Computed values

Cu$_4$MgNiGa$_2$S$_8$ (I$\bar{4}$m2) was studied in r2SCAN, where its formation energy from the elements equals -0.67 eV/atom.
Within r2SCAN, TiRuTe (F$\bar{4}$3m) is found to have a formation energy from the elements of -0.69 eV/atom.
Within r2SCAN, HfZrRuTe (P4/nmm) is found to have a formation energy from the elements of -0.28 eV/atom.
HfZr2O3 (P-62m) was studied in r2SCAN, where its formation energy from the elements equals -2.86 eV/atom.
Within r2SCAN, Th$_4$P$_3$ (Pm$\bar{3}$m) is found to have a formation energy from the elements of -1.32 eV/atom.
Within r2SCAN, ZnAlON (Pmm2) is found to have a formation energy from the elements of -1.64 eV/atom.
YCuGa$_6$ (P4/mmm) was studied in r2SCAN, where its formation energy from the elements equals -0.32 eV/atom.
La2Sc2TeSe5 (Amm2) was studied in r²SCAN+D4, where its formation energy from the elements equals -2.07 eV/atom.
Ge$_3$SiS$_8$ (C2) was studied in optB86b-vdW, where its formation energy from the elements equals -0.41 eV/atom.
Mo$_2$Si$_2$P$_5$ (R3m) was studied in r²SCAN+D4, where its formation energy from the elements equals -0.43 eV/atom.
YFeB$_4$ (Pbam) was studied in r2SCAN, where its formation energy from the elements equals -0.59 eV/atom.
Mn$_2$GeO$_6$ (P4$_2$/mnm) was studied in r²SCAN+U, where its formation energy from the elements equals -1.86 eV/atom.